Simulation summary

Compound	Symmetry	System	Theory	Remark	Result
amorphous InGaZnO4 of low density (5.24 g/cm³)	-	H on metal at interstitial H (charge -1)	LAK on r²SCAN geometries	such values missed their lab check, which had only other elements; a learned potential made the glass; some sites aren't minima in HSE06; some sites include a lasting rearrangement of the glass; most sites probably have a lower form	size of the quadrupole coupling C_Q of ²H (mean over the 4 sites where it's bonded to 2 In) 0.053 MHz; size of the quadrupole coupling C_Q of ²H (mean over the 4 sites where it's bonded to 1 In and 1 Zn) 0.047 MHz; size of the quadrupole coupling C_Q of ²H (mean over the 8 sites where it's bonded to 2 Zn) 0.066 MHz
3C-SiC (F-43m) with Al on 1.56% of the C sites (7.6×10²⁰ cm⁻³)	-	periodic array of neutral dopants, at the undoped r2SCAN lattice, no spin-orbit coupling	TASK on r²SCAN geometries	not checked against measurements	theoretical mean energy of the lowest majority-spin impurity band in the gap (above the valence band edge) 0.91 eV; theoretical bottom of the lowest majority-spin impurity band in the gap (above the valence band edge) 0.74 eV; theoretical top of the lowest majority-spin impurity band in the gap (above the valence band edge) 1.37 eV; electron occupancy of the lowest spin-up (majority) impurity band in the gap 100 %; share on Al of the lowest majority-spin impurity band in the gap 20 %; share on Al's neighbors of the lowest majority-spin impurity band in the gap 31 %
IrSi	Pnma	C trapped at a vacancy of Ir, C next to 3 Si and 1 Ir	RPBE on rescaled r²SCAN geometries	not checked against measurements	binding energy of interstitial carbon to the vacancy excluding ZPE (positive for attraction) 0.46 eV; energy released when the vacancy captures an interstitial C atom (positive if exothermic, with r²SCAN zero-point correction) 0.45 eV
reaction MoCp2* + H* → Mo(Cp)* + CpH* on Mo(110)	-	-	optB88-vdW//rev-vdW-DF2	this method puts whole depositions too far uphill	reaction energy for separately adsorbed reactants and products 0.60 eV